Simulation summary

tetragonal NbZrO₄ in P4̄m2 / GGA-PBEsol / lattice parameter a: 3.559 angstrom / unit cell dimension c: 5.059 angstrom / mass per unit volume: 6.431 g/cm³ / mean nearest-neighbour (NN) spacing: 2.058 angstrom / mean interatomic distance between zirconium and its 4 nearest neighbouring atoms: 2.074 angstrom
orthorhombic ZnCd₂S₂Se(100) slab in Imm2, 4.1 Å slab / MACE-MPA-0 (machine-learned potential) / surface energy: 0.25 J/m2
orthorhombic YLaTe₆ in Amm2, 2D form, 1-layer slab / GGA-PBE / D(E) averaged from about 0.2 eV below to about 0.2 eV above E_F: 0.235 states/eV per atom
monoclinic InAlPSb in Cm / GGA-PBE / m_e*: 0.06 m_e
hexagonal MoBaS₃(101̄0) slab in P6₃/mmc, 11.5 Å slab / GGA-PBEsol / net spin moment: 0.25 μB/atom
orthorhombic MnP(100) slab in Pnma, 7.7 Å slab / GGA-PBEsol / mean nearest-neighbour (NN) spacing: 2.258 angstrom / slab thickness between the outermost nuclei: 6.984 angstrom / shortest interatomic distance d_min: 2.250 angstrom
monoclinic NiPdCoFe in Pm / r²SCAN / calculated band gap E_g: 0.00 eV
Mo3NiB3 in Cmcm / MACE-MPA-0 (machine-learned potential) / average volume per atom: 10.3 Å³ per atom
PdNiGe in P4/nmm, (100) surface, 3.6 Å film / GGA-PBEsol / work function: 4.87 eV
Al4PAs2Sb in P3m1, Sn substituting for P, 1 in 4 / GGA-PBE / lattice parameter a: 4.109 angstrom / unit cell dimension c: 13.64 angstrom / mean dopant–neighbour distance over the 4 closest atoms: 2.609 angstrom / lattice volume change on a per-atom basis: 2.270 %
rhombohedral TaS₂ in R3̄m, neutral S vacancy (site 1 of 2), S-rich limit, 24-atom supercell / PBE+D3(BJ) / formation enthalpy: 3.38 eV
YSc2In2N5 in C2/m / HSEsol / calculated band gap E_g: 2.47 eV
orthorhombic Ti₂La₂O₇ in Cmc2₁, Fe replacing Ti (site 2 of 2), 1-in-8 replacement / r²SCAN / M_tot per cell: 4 μ_B / largest atomic spin magnetic moment: 2.989 μ_B
tetragonal MoGeSi in I4mm, neutral Ge vacancy, 27-atom supercell, referenced to the pure elements / GGA-PBEsol / formation enthalpy: 2.78 eV
LaSe, (110)-oriented slab, about 8 Å thick, with yttrium in place of the outermost lanthanum / GGA-PBEsol / D(E) averaged from about 0.2 eV below to about 0.2 eV above E_F: 0.612 states/eV per atom
rhombohedral Al₂Cu₃Co(112̄0) slab in R3̄m, 3.9 Å slab / GGA-PBEsol / net spin moment: 0.21 μB/atom
rhombohedral HgCdSSe(112̄0) slab in R3m, 6.4 Å slab / HSE06 / calculated E_g (direct): 2.061 eV
monoclinic BiSbTe₃ in P2₁/m, 2D form, 1-layer slab / PBE+D3(BJ) / energy of cleavage: 0.46 J/m2
RhK₂F₆, (101̄0)-oriented slab, about 10 Å thick, with cesium in place of the outermost potassium / HSE06 / net spin moment: 0.11 μB/atom
wurtzite HgTe / GGA-PBEsol / formation energy from the elements: -0.16 eV/atom; vs experiment: HgTe (F-43m): formation enthalpy = -7.6 kcal/mol (298 K)
orthorhombic NiPdGeSi(010) slab in Pmn2₁, 16.6 Å slab / PBE+rVV10L / D(E) averaged from about 0.2 eV below to about 0.2 eV above E_F: 0.392 states/eV per atom
rhombohedral GeBi₂Te₄ in R3m, 2D form, 1-layer slab / rVV10 (remark: doubtful) / EA: 5.13 eV
orthorhombic FeTeSe(100) slab in Pmn2₁, 5.6 Å slab / GGA-PBEsol (remark: doubtful) / surface energy: 1.22 J/m2
wurtzite BP / HSE06@PBE / calculated band gap E_g: 1.58 eV; vs experiment: BP (zinc blende, F-43m): band gap = 2.0 eV